Crystal; System; Method; Remark; Result
O2 interstitial in amorphous InGaZnO4 with a low mass density of 4.75 g cm⁻³; adjacent to a void, where the 0 charge state is a spin-triplet O2 molecule with one O coordinated to Zn at 2.42 Å and the other to no cation, E_F at the conduction band edge, with respect to gaseous O2; DD-PBE0; "a learned potential made the glass; not checked against measurements, and a related check on crystals missed; without dispersion; one site in one model"; "formation energy (charge 0) -0.02 eV; formation energy (charge -1) -1.08 eV; formation energy (charge -2) -1.91 eV"
Ru–cyclo[CH2CHCHCHCHCH] fragment on the Ru(10-15) surface carrying 11.8 preadsorbed O atoms per nm²; slab cell with a surface area of 1.35 nm²; optB88-vdW//rev-vdW-DF2; "the same calculation in rev-vdW-DF2 missed its lab check on clean surfaces; the layer rearranges into a higher form than its reference, and a lower one may exist; the search may have missed a lower arrangement of the layer"; formation energy (against Ru(s), CH4(g) and H2(g)) 5.58 eV
a Ga vacancy near the interface of HfO2 on GaN(0001); 4.2 Å into the GaN from interface 2, the N face, (000-1), of GaN against HfO2, at a site bonded to 4 N, Fermi level at the VBM of GaN, against α-Ga; HSE06; "one site in one model; the defect moves or rebonds away from this site; a hybrid's energy for a metal is a doubtful reference; not checked against measurements"; "formation energy (charge +2) 5.34 eV; formation energy (charge +1) 6.82 eV"
IrO(ads) on Ir(100); -; rev-vdW-DF2; this method missed its lab check; formation energy (against Ir(s), H2O(g) and H2(g)) 0.25 eV
N at the O site near the SiO2-on-Al0.25Ga0.75N polar-face interfaces; 5.5 Å into the amorphous SiO2 from interface 2, the N face, (000-1), of Al0.25Ga0.75N against SiO2, at a site bonded to 2 Si, Fermi level at the VBM of Al0.25Ga0.75N, against N2 molecules and O2 molecules; HISS; "one site in one model; its depth differs with its charge; not checked against measurements"; formation energy (charge -1) 8.93 eV
CH3C(O)CHC(CH2)O adsorbed on Al/Ru-terminated RuAl(110); -; optB88-vdW//rev-vdW-DF2; the same calculation in rev-vdW-DF2 missed its lab check; formation energy (against CH4(g), H2O(g) and H2(g)) 3.76 eV
one H substituting for O in amorphous In-Sn-Zn oxide (In:Sn:Zn = 1:1:1); average over sites, Fermi energy at the conduction band bottom, with respect to ½O2 and ½H2; r2SCAN; "a learned potential made the glass; not checked against measurements"; formation energy (charge +1) 2.93 eV
cyclo-C(CH2CH3)(SiCl2)CHCHCHCH_ads at the Co/Si-terminated CoSi2(110) surface; -; RPBE//rev-vdW-DF2; the same calculation in rev-vdW-DF2 missed its lab check; formation energy (against CH4(g), SiH4(g), HCl(g) and H2(g)) 6.79 eV
Al(CH3CH(CH2)CH3)(N(CH3)2) adsorbed on Al-terminated D023-ZrAl3(110); -; optB88-vdW//rev-vdW-DF2; the same calculation in rev-vdW-DF2 missed its lab check; formation energy (against Al(s), CH4(g), NH3(g) and H2(g)) 2.04 eV
H_i defect in amorphous In-Sn oxide, cation ratio In:Sn = 9:1; mean over sites, E_F = E_CBM, vs. ½H2; HSE06 (relaxed in HSE06); "a learned potential made the glass; not checked against measurements; some of its traps are shallow in r2SCAN, and may ionise in a larger cell"; formation energy (charge -1) 1.34 eV
Hf(NH3)I4 on the Hf/N-terminated (100) surface of HfN; -; optB88-vdW//rev-vdW-DF2; the same calculation in rev-vdW-DF2 missed its lab check; formation energy (against Hf(s), HI(g), NH3(g) and H2(g)) -11.24 eV
H interstitial close to the Si(110)/SiO2 interface; d = 4.4 Å from interface 1 into the a-SiO2, q = +1: bonded to 1 O, q = -1: bonded to 1 Si, Fermi level at the valence-band maximum of Si, relative to H2 molecules; HISS; "one site in one model; its rebonding leaves an atom further out short of a bond; not checked against measurements"; formation energy (charge -1) 2.15 eV
V_O defect in the interface region of a-La2O3 on a-SiO2; 5.8 Å from interface 2 in a-SiO2, coordinated by 2 Si, E_F at the a-La2O3 VBM, chemical potential referenced to O2 molecules; HSE06; "one site in one model; includes a wider rearrangement of the stack; not converged with the cell's size; an unsure charge correction; not checked against measurements"; formation energy (charge +2) -0.04 eV
SiH2SiH2 adsorbed on Si-terminated Mo3Si(110) precovered with 5.9 O per nm²; slab cell with a surface area of 1.35 nm²; optB88-vdW//rev-vdW-DF2; "the same calculation in rev-vdW-DF2 missed its lab check on clean surfaces; an adsorbate has partly split"; "formation energy (against SiH4(g) and H2(g)) -1.23 eV; change in adsorption energy from the clean surface (positive if weaker) 0.27 eV"
CH3CH2CH on Al/Cu-terminated η2-CuAl(001) (axis setting b < c < a); -; rev-vdW-DF2; this method missed its lab check; formation energy (against CH4(g) and H2(g)) 1.91 eV
SiH3SiH2SiH2 adsorbed on Ru/Si-terminated CsCl-type RuSi(110) precovered with 6.2 CO per nm²; slab cell with a surface area of 0.97 nm²; rev-vdW-DF2; this method missed its lab check on clean surfaces; formation energy (against SiH4(g) and H2(g)) -1.22 eV